Calculated properties

compound, symmetry, system, functional, "nearest-neighbour Cd–Ge distance, charge state -2 [Å]", "Δr(Cd) from the lattice site, q = -2 [Å]"
zinc-blende Ge0.5Si0.5, F-43m, Cd at the Si position (Cd(Si)), HSE06, 2.49, 0.01